Computed values

compound & space group & theory & result \\
\hline
Mn₃Ge & Pmmn & r2SCAN & E_f -0.13 eV/atom \\
MoPdPt & Imm2 & r2SCAN & bulk elastic modulus 268 GPa \\